Computed values

Task: estimate the CCSD(T)//PBE0-D3(BJ) result for the gas-phase reaction WO2Cl2 + H2 → WO2HCl + HCl (remark: not checked against measurements).
Answer: HTS − ΣH(separated reactants) at 298 K, one step 150.2 kJ/mol

Task: estimate the ωB97M(2)//PBE0-D3(BJ) result for the gas-phase reaction TiCp(NMe2)3 + NH3 → Ti(NH2)(NMe2)3 + CpH (remark: not checked against measurements; the barrier from the reactants' complex may be much higher).
Answer: HTS − ΣH(separated reactants) at 298 K, one step 139.0 kJ/mol

Task: estimate the PBE0-D3(BJ) result for the gas-phase reaction Rh(allyl)3 + NH3 → Rh(allyl)2(NH2) + propene (remark: not checked against measurements; the barrier from the reactants' complex may be much higher).
Answer: HTS − ΣH(separated reactants) at 298 K, one step 133.5 kJ/mol and entropy of activation at 298 K and 1 bar (elementary step, from separated reactants) -142 J/(mol K)

Task: estimate the ωB97M-V//PBE0-D3(BJ) result for the gas-phase reaction AlCl2(NHtBu) → AlCl2(NH2) + Me2C=CH2 (remark: not checked against measurements).
Answer: one-step enthalpy of the transition state relative to the reactants at 298 K 302.0 kJ/mol, one-step Gibbs energy of the transition state relative to the reactants at 298 K and 1 bar 297 kJ/mol, one-step Gibbs energy of the transition state relative to the reactants at 500 K and 1 bar 294 kJ/mol and one-step Gibbs energy of the transition state relative to the reactants at 700 K and 1 bar 290 kJ/mol

Task: estimate the CCSD(T)//PBE0-D3(BJ) result for the gas-phase reaction PH2(SMe) → PH + MeSH (remark: not checked against measurements; the products need a change of spin).
Answer: one-step enthalpy of the transition state relative to the reactants at 298 K 222.3 kJ/mol

Q: What does r2SCAN-D4//PBE0-D3(BJ) give for the gas-phase reaction AlH(CH3)Cl → Al(CH2)Cl + H2 (remark: the same calculation in ωB97M-V missed its lab check on main-group barriers; the saddle lies below the separated products)?
A: The Eyring activation enthalpy at 298 K (single step) is 290.7 kJ/mol.

Q: What does CCSD(T)//PBE0-D3(BJ) give for the gas-phase reaction CoHCl → Co + HCl (remark: not checked against measurements; a large T1 diagnostic)?
A: The one-step enthalpy of the transition state relative to the reactants at 298 K is 226.4 kJ/mol.

Q: What does PBE0-D3(BJ) give for the gas-phase reaction Hf(NMe2)3(OEt) → HfH(NMe2)3 + MeCHO (remark: not checked against measurements; the saddle lies below the separated products; a lower saddle may have been missed)?
A: The one-step enthalpy of the transition state relative to the reactants at 298 K is 212.2 kJ/mol and the single-step entropy of activation, ΔS‡, at 298 K and 1 bar is -21 J/(mol K).

Task: estimate the ωB97M-V//ωB97X-D3(BJ) result for the formation of Zr(N(CH3)2)Cl3 and SiH3Cl from ZrCl4 and SiH3N(CH3)2 by gas-phase ligand exchange (remark: not checked against measurements).
Answer: activation enthalpy at 298 K relative to the separated reactants on the singlet surface 20.4 kJ/mol

Q: What does PW6B95-D3(BJ)//ωB97X-D3(BJ) give for the reaction RhH(CO)4(g) + SiH4(g) → Rh(SiH3)(CO)4(g) + H2(g) (remark: not checked against measurements)?
A: The activation enthalpy at 298 K relative to the separated reactants on the singlet surface is 207.1 kJ/mol.

Q: What does r2SCAN-D4//ωB97X-D3(BJ) give for the gas-phase reaction CH3CH2OH + cyclo[OSiH2OSiH2OSiH2] → CH3CH2OSiH2OSiH2OSiH2OH (second reactant: a molecular model of a siloxane ring of three Si; surface modeled: silica) (remark: not checked against measurements)?
A: The activation enthalpy at 298 K relative to the separated reactants on the singlet surface is 72.1 kJ/mol.

Task: estimate the PW6B95-D3(BJ)//ωB97X-D3(BJ) result for the gas-phase reaction HfCp2Cl2 + SiF(OH)(OSiH3)2 → Hf(OSiF(OSiH3)2)Cp2Cl + HCl (second reactant: a molecular model of a silanol beside a fluoride; surface modeled: silica) (remark: not checked against measurements; the saddle lies below the separated products).
Answer: activation enthalpy at 298 K relative to the separated reactants on the singlet surface -7.7 kJ/mol

Task: estimate the ωB97M(2)//PBE0-D3(BJ) result for the gas-phase reaction Zr(MeCp)(NMe2)3 → Zr(MeCp)H(NMe2)2 + MeN=CH2 (remark: not checked against measurements; the saddle lies below the separated products).
Answer: one-step enthalpy of the transition state relative to the reactants at 298 K 177.1 kJ/mol

Q: What does PBE0-D3(BJ) give for the gas-phase reaction SiMe3(NHiPr) → SiHMe3 + HN=CMe2 (remark: not checked against measurements)?
A: The one-step enthalpy of the transition state relative to the reactants at 298 K is 304.9 kJ/mol and the single-step entropy of activation, ΔS‡, at 298 K and 1 bar is -17 J/(mol K).

Task: estimate the PBE0-D3(BJ)//ωB97X-D3(BJ) result for the bimolecular oxidative-addition reaction between W(CO)5(g) and SiH2Cl2(g) producing WH(SiHCl2)(CO)5(g) (remark: the same calculation in ωB97M-V missed its lab check on activation energies).
Answer: activation enthalpy at 298 K relative to the separated reactants on the singlet surface -26.8 kJ/mol

Task: estimate the ωB97M-V//ωB97X-D3(BJ) result for the gas-phase protolysis MoH2Cp2 + HCl → MoH2CpCl + CpH (remark: this method missed its lab check on activation energies; the saddle lies below the separated products).
Answer: activation enthalpy at 298 K relative to the separated reactants on the singlet surface 119.1 kJ/mol